Mn₃Ge (manganese germanide) [P6₃/mmc], (0001)-oriented surface, slab thickness = 8.3 Å; GGA-PBE; mean distance to the nearest neighbour: 2.510 Å; distance between the film's outermost nuclei: 6.630 Å; shortest distance between two atoms: 2.474 Å
intermetallic ScAu₂, thin film exposing the (001) face, t ≈ 13 Å, outermost Au atoms replaced with Cu; GGA-PBE; mean distance to the nearest neighbour: 2.795 Å; height between the outermost atoms: 11.37 Å; distance from a replaced site to the nearest atom of the rest of the film: 2.689 Å